monoclinic zirconium oxide (P2_1/c, No. 14), Te incorporated on the O sublattice, charge 0, on the O site with 3 Zr at 2.05 to 2.16 Å, atom: Zr with 7 O at 2.04 to 2.37 Å and 1 Te at 3.37 Å, 3.4 Å from the defect by PBEsol ΔSCF on r²SCAN geometries (remark: such values missed their lab check, which had only other elements) => core-level Zr 3d binding-energy shift (relative to the perfect crystal) 0.13 eV